formula, system, functional, remark, computed mean energy of the second-lowest minority-spin Ga p level in the gap (above the valence band edge) [eV], computed bottom of the second-lowest minority-spin Ga p level in the gap (above the valence band edge) [eV], computed top of the second-lowest minority-spin Ga p level in the gap (above the valence band edge) [eV], filling of the second-lowest minority-spin Ga p level in the gap [%], share on Ga of the second-lowest minority-spin Ga p level in the gap [%]
4H-SiC (P63mc) doped with gallium to 1.0×10²¹ cm⁻³ (2.08% of the carbon sites), "dopants: neutral and periodic, site: hexagonal, neighbors: 4 Si, lattice: undoped r2SCAN, site symmetry: 3m, SOC: off", HSE06 on r2SCAN geometries, "not checked against measurements; another form is close in energy, and other methods may prefer it; the valence band edge is ill-defined", 1.36, 1.28, 1.44, 51, 31